DFT results

When a two-dimensional (2D) nanosheet of orthorhombic LaBrI2 (space group No. 63) (2 layers thick) is calculated with HSE06+D3, the calculated bandgap is 3.46 eV.
We ran DFT-r2SCAN on a (001)-oriented film of intermetallic CaGaAl2 (thickness: approx. 11 Å, indexing: ordered cell, substitution: Mg for outermost Al) and found that its calculated bandgap is 0.00 eV.
We ran DFT-r2SCAN on the (11-20) surface of InGeGaTe3 (space group P3m1) (6.3 Å film) (remark: doubtful: the gap is so narrow that the bands may be crossed or inverted) and found that its calculated bandgap is 0.12 eV.
When monoclinic AlGa3N3As (space group No. 6) is calculated with vdW-DF-C09, the calculated bandgap is 0.00 eV.
When the (10-10) surface of hexagonal Pd6SnTe2 (palladium tin telluride) (space group No. 189) (19.3 Å thick) is calculated with SOGGA, the calculated bandgap is 0.00 eV.
We ran DFT-HSE06 on tetragonal CuAcOS (space group No. 129) and found that its calculated bandgap is 2.82 eV.
We ran DFT-HSE06 on a (100)-oriented tetragonal ordered Mg0.4Cd0.2Zn0.4Se surface (space group No. 119) (8.2 Å thick) and found that its calculated bandgap is 2.81 eV.
When the (110) surface of cubic Ba2YOsO6 (barium yttrium osmium oxide) (space group No. 225) (5.9 Å thick) is calculated with DFT-r2SCAN (remark: not the ground state), the calculated bandgap is 0.56 eV.